crystal & space group & system & method & remark & computed band gap [eV] \\
\hline
Ga2PSb & R3m & same cell size and shape as Ga2AsSb & DFT (PBE) & - & 0.00 \\
TaPb2AlO6 & Pmm2 & same cell size and shape as ScPb2TaO6 & DFT (PBE) & - & 2.71 \\
ZrMoP2 & Imm2 & +1.5% uniaxial strain along [001], other dimensions held & DFT (PBE) & - & 0.00 \\
Sn2SSe & R-3m & same cell size and shape as Pb2SSe & PBE0 & doubtful: the step to a band edge, which was taken from another method's bands, may not hold here & 0.00 \\
BiTaK2O6 & Fm-3m & same cell size and shape as K2TaNbO6 & HSE06@PBE & - & 3.18 \\
SnI2 & - & atomically thin sheet, same cell size and shape as PbI2 & PW91 & - & 1.98 \\
MoW3 & R-3m & biaxially strained by +3.6% in the (11-20) plane & r2SCAN meta-GGA & - & 0.00 \\
Al3B5N8 & Pmm2 & pressurized to 0.5 GPa & HSE06@PBE & - & 4.88 \\